First-principles data

When a full inhibitor layer of (diethylamino)trimethylsilane (bound by SiMe3(NEt2) → SiC7H18N* + ½ H2) on bare tungsten(110) (in-plane cell area 1.48 nm², areal density of 2.0 molecules/nm²) is calculated with r²SCAN+rVV10, the largest gap diameter with the least tightly bound molecule missing is 6.2 angstrom, the covered area fraction (van der Waals spheres) is 0.94, the maximum opening diameter is 1.3 angstrom and the mean height of the topmost atoms of the molecules above the surface is 5.5 angstrom.
We ran a collision-limit estimate on r²SCAN-D4//PBE0-D3(BJ) with Lindemann falloff on the gas-phase reaction CH3OH → CH2OH + H (remark: not checked against measurements) and found that its log10 of an upper bound on the rate constant in s⁻¹ at 300 °C, in 100 Pa of N2 is -19.9.
When Be on B's site at the coherent twin boundary on (111) in BN (F-43m) (a rotation twin, charge -1) is calculated with PBEsol on r²SCAN geometries (remark: not checked against measurements), the dopant segregation energy at the site closest to the fault plane, taken from the side of the polar fault with the lower dopant energy, negative values meaning segregation is favored is -0.045 eV.
When AlMe3 adsorbed on α-quartz SiO2(0001) with 9.7 F per nm² (non-dissociative adsorption, θ = 0.70 nm⁻²) is calculated with RPA@PBEsol//r²SCAN+rVV10 (remark: not checked against measurements; counts from the monomer, though the vapour can be largely dimers; at best metastable, as a reacted form is lower in r2SCAN+rVV10), the adsorption energy E_ads (negative = exothermic) is -0.30 eV.
When bare InP(110) following chlorine adsorption, 5.4 × 10¹⁴ cm⁻² Cl added (1.47 nm² supercell) is calculated with r²SCAN+rVV10 (remark: a rebuilt layer, which a real surface needn't reach; this method missed its lab check on level shifts), the E_VBM − E_vac for the upper half of the slab is -6.96 eV and the LUMO level of the upper half of the slab relative to vacuum is -5.47 eV.
When a freestanding 1.75 nm thick membrane with (100) surface orientation, made of cobalt monosilicide (P213) (projected on atom-centered spheres, at 300 K, transport along the better-conducting in-plane <100> axis, 32 atomic layers thick, two Co/Si surfaces each cut 0.87 Å above the adjacent Co/Si layer) is calculated with DFT-r2SCAN (remark: magnetic here, unlike the bulk, perhaps spuriously; functionals differ widely on its moments), the fraction of the ballistic conductance carried by layer 13 from the top (Co) is 2.6 %, the fraction of the ballistic conductance carried by layer 14 from the top (Si) is 0.2 %, the fraction of the ballistic conductance carried by layer 15 from the top (Si) is 0.1 %, the fraction of the ballistic conductance carried by layer 16 from the top (Co) is 3.0 %, the fraction of the ballistic conductance carried by layer 17 from the top (Co) is 3.0 % and the fraction of the ballistic conductance carried by layer 18 from the top (Si) is 0.2 %.
When CO2 adsorbed on Cu(111) is calculated with detailed balance with unit sticking on optB88-vdW//rev-vdW-DF2 (remark: the same calculation in rev-vdW-DF2 missed its lab check on binding energies), the log₁₀ of the desorption rate coefficient in s⁻¹ at 200 °C is 12.1, the log₁₀ of the desorption rate coefficient in s⁻¹ at 300 °C is 12.3 and the log₁₀ of the desorption rate coefficient in s⁻¹ at 400 °C is 12.4.
When an In atom (bonded to 6 O at 2.04 to 2.48 Å) in amorphous In-Ga-Zn oxide (In:Ga:Zn = 1:3:2) (defect-free, quenched sample 1) is calculated with HSE06 on r²SCAN geometries (remark: such values missed their lab check, which had only other elements; a learned potential made the glass), the ¹¹⁵In NMR quadrupolar coupling parameter C_Q is 353 MHz.